| Compound | Symmetry | Theory | Result |
|---|---|---|---|
| Ag2LiPSe4 | No. 82 | r2SCAN | effective hole mass parallel to the ab plane 0.96 m0; mh* along c 1.5 m0 |
| IrCa3O6 | No. 14 | r2SCAN | effective mass of holes at 14° to the ab-plane normal 2.9 m0; b-axis hole effective mass 3.9 m0; valence-band hole effective mass at an angle of 14° to a 5.7 m0 |
| C9H9BrCuN5 | P-1 | r2SCAN+rVV10 | hole effective mass mh* at 2° from [010] 6.9 m0 |
| ReMg2LiN4 | No. 31 | r2SCAN | mh* along c 2.0 m0; hole effective mass along a 3.6 m0; b-axis hole effective mass 4.8 m0 |
| C18H16 | P21/c | r2SCAN+rVV10 | b-axis hole effective mass 1.7 m0 |
| AuMgRbS2 | No. 67 | r2SCAN+rVV10 | hole effective mass along a 0.22 m0; mh* along c 1.4 m0; b-axis hole effective mass 37 m0 |
| C12H26S2 | P-1 | r2SCAN+rVV10 | hole effective mass mh* at 14° from [010] 3.2 m0; hole mass 14° off the bc-plane normal 4.7 m0 |
| tapiolite-(Mn) (Ta2MnO6) | - | r2SCAN+U | effective hole mass parallel to the ab plane 4.3 m0; mh* along c 5.2 m0 |
| TiP2O6F2 | P-3m1 | r2SCAN+rVV10 | effective hole mass parallel to the ab plane 1.4 m0 |
| scheelite-type CrSrO4 | - | r2SCAN | effective hole mass parallel to the ab plane 3.5 m0; mh* along c 6.0 m0 |
| HgTl2Br2Cl2 | No. 12 | r2SCAN+rVV10 | b-axis hole effective mass 0.62 m0; valence-band hole effective mass at an angle of 4° to a 0.81 m0; effective mass of holes at 4° to the ab-plane normal 3.9 m0 |
| NpBa4S6 | No. 167 | r2SCAN+rVV10 | effective hole mass parallel to the ab plane 1.8 m0; mh* along c 8.7 m0 |
| HoGdCs2Se4 | No. 164 | r2SCAN+rVV10 | effective hole mass parallel to the ab plane 0.65 m0 |
| LaCmV2O8 | No. 119 | r2SCAN | effective hole mass parallel to the ab plane 11 m0; mh* along c 4.4 m0 |
| RbNiIO6 | P312 | r2SCAN | effective hole mass parallel to the ab plane 4.9 m0 |
| NaPTeO5 | No. 2 | r2SCAN | hole effective mass mh* at 2° from [010] 0.93 m0; hole mass 22° off the bc-plane normal 3.3 m0; hole effective mass along a direction 8° from [10−1] 5.7 m0 |